Task: estimate the r2SCAN+rVV10 on rescaled r2SCAN geometries result for interstitial O in PtAl2 [Fm-3m] (under 1 bar of O2, if no compound forms) (remark: not checked against measurements; the lowest interstitial has a host atom off its site, which may take a high barrier to reach; in the undisturbed crystal it would dissolve less, bind to vacancies more strongly and perhaps move faster; beyond the dilute limit, so only a formal value).
Answer: log10 of the equilibrium concentration of dissolved O in atoms per host atom at 100 °C 29.7, log10 of the equilibrium concentration of dissolved O in atoms per host atom at 400 °C 15.1 and log10 of the equilibrium concentration of dissolved O in atoms per host atom at 800 °C 8.4